Simulation summary

According to r2SCAN+rVV10, H diffusion in Cu (bulk) (remark: the same calculation in r2SCAN missed its lab check) has a relative stability of substitutional H (energy above the lowest-energy H state there) of 1.05 eV and an energy of interstitial H above the most favourable H configuration there of 0.00 eV.